First-principles data

gas-phase dissociative ionization e⁻ + GeCl3(StBu) → GeCl2(StBu) + Cl⁺ + 2 e⁻ by B2GP-PLYP-D3(BJ)//ωB97X-D3(BJ) (remark: not checked against measurements) -> thermochemical threshold energy at 0 K 16.64 eV
gas-phase dissociative ionization e⁻ + HfCl3(NEt2) → HfCl2(NEt2)⁺ (rearranged) + Cl + 2 e⁻ by ωB97M-V//ωB97X-D3(BJ) (remark: not checked against measurements) -> thermochemical threshold energy at 0 K 11.64 eV